Q: What does PBEsol give for Si4TaTi (F222, No. 22)?
A: The formation energy is -0.63 eV per atom.

Task: estimate the SCAN result for Pb3Sr (Pm-3m, No. 221) (remark: doubtful: it includes the strain energy of another functional's geometry).
Answer: formation energy -0.50 eV per atom

Q: What does r²SCAN give for RbPb2AsBr2 (P-6m2)?
A: The formation energy is -1.01 eV per atom.

Q: What does r²SCAN give for TiVSi4 (P21/m)?
A: The formation energy is -0.39 eV per atom.

Q: What does PBE give for HfN4Ti3 (P4/mmm, No. 123)?
A: The formation energy is -1.72 eV per atom.

Task: estimate the PET-OMat-S (machine-learned potential) result for AgLi2Sb (Cmcm, No. 63).
Answer: formation energy -0.42 eV per atom

Q: What does LDA give for CdHgSeTe (P3m1, No. 156) (remark: doubtful: it includes the strain energy of another functional's geometry)?
A: The formation energy is -0.27 eV per atom.

Task: estimate the PET-OMAD-S (machine-learned potential) result for Mo2Si8TaZr (C222, No. 21).
Answer: formation energy -0.54 eV per atom

Q: What does LDA give for MoSeTe (P6_3mc, No. 186) (remark: doubtful: it includes the strain energy of another functional's geometry)?
A: The formation energy is -0.50 eV per atom.

Q: What does LDA give for GeSe2Sn (Pmc2_1, No. 26) (remark: doubtful: it includes the strain energy of another functional's geometry)?
A: The formation energy is -0.30 eV per atom.

Q: What does LDA give for In3AlGa2Se6 (Cm) (remark: doubtful: it includes the strain energy of another functional's geometry)?
A: The formation energy is -0.49 eV per atom.

Task: estimate the PBE result for Pd3Sb4 (C2/m, No. 12) (remark: doubtful: it includes the strain energy of another functional's geometry).
Answer: formation energy -0.31 eV per atom